| compound | case | functional | remark | result |
|---|---|---|---|---|
| reduced-density amorphous InGaZnO₄ (ρ = 5.53 g cm⁻³) | O atom (bonded to 1 In, 1 Ga and 2 Zn; 3.02 Å from the defect) at interstitial H (charge -1; as H on metal; nearest metals Zn at 1.6 Å, Zn at 1.7 Å, Zn at 2.5 Å, Zn at 2.9 Å and Zn at 3.1 Å) | DFT-r2SCAN | such values missed their lab check; a learned potential made the glass; usually not the lowest form at this charge; includes a lasting rearrangement of the glass | C_Q (e²qQ/h) of ¹⁷O 1.74 MHz; electric-field-gradient (EFG) asymmetry η 0.75 |
| amorphous In-Ga-Zn-O (In:Ga:Zn = 1:1:2) | O atom (bonded to 2 In, 1 Ga and 1 Zn at 1.94 to 2.23 Å), defect-free, quenched sample 3 | DFT-r2SCAN | such values missed their lab check; a learned potential made the glass | C_Q (e²qQ/h) of ¹⁷O -3.66 MHz; electric-field-gradient (EFG) asymmetry η 0.48 |
| amorphous In-Ga-Zn-O (In:Ga:Zn = 2:1:1) | O atom (bonded to 1 In and 2 Ga at 1.89 to 2.06 Å), defect-free, quenched sample 5 | LAK on r2SCAN geometries | such values missed their lab check; a learned potential made the glass | C_Q (e²qQ/h) of ¹⁷O 4.43 MHz |